First-principles data

Zr<sub>3</sub>PtSe<sub>8</sub> (P-3m1) / BEEF-vdW / formation energy per atom -1.1 eV per atom
La<sub>2</sub>WN<sub>4</sub> (Fddd) / r²SCAN+D3(BJ) / formation energy per atom -1.4 eV per atom
Ni<sub>2</sub>CuGa (P4/mmm) / r2SCAN / formation energy per atom -0.3 eV per atom
Cu<sub>2</sub>ZnSnS<sub>2</sub>Se<sub>2</sub> (Fmm2) / PBEsol / formation energy per atom -0.4 eV per atom
IrGa<sub>2</sub> (Fm-3m) / SCAN / formation energy per atom -0.5 eV per atom
GaSb3SeTe5 (Pm) / rVV10 / formation energy per atom -0.2 eV per atom
Sr<sub>2</sub>Ca<sub>2</sub>Zn<sub>2</sub>P<sub>2</sub>BiSb (Cm) / AM05 (remark: doubtful: it includes the strain energy of another functional's geometry) / formation energy per atom -0.8 eV per atom
NiAuCu<sub>2</sub> (R3m) / AM05 (remark: doubtful: it includes the strain energy of another functional's geometry) / formation energy per atom 0.1 eV per atom
HfZrAu<sub>2</sub> (P4mm) / r²SCAN+SOC / formation energy per atom -0.6 eV per atom
Sc<sub>3</sub>Ni<sub>2</sub>Zn (P4/mmm) / HSE06 / formation energy per atom -0.5 eV per atom
niobium monotelluride (P-6m2) / LDA / formation energy per atom -0.2 eV per atom
ZrNb<sub>2</sub>C (Cmmm) / PET-OMat-S (machine-learned potential) / formation energy per atom -0.4 eV per atom